First-principles data

Within DFT-r2SCAN, HfZr₃Ti₄Ge₄ [Amm2] (biaxially strained by -2.4% in the (010) plane) is found to have a density of states within about 0.4 eV of the Fermi level of 0.880 states/eV per atom, an energy relative to the unstrained cell of 19.25 meV/atom and a mean in-plane stress, positive in tension of -7.696 GPa.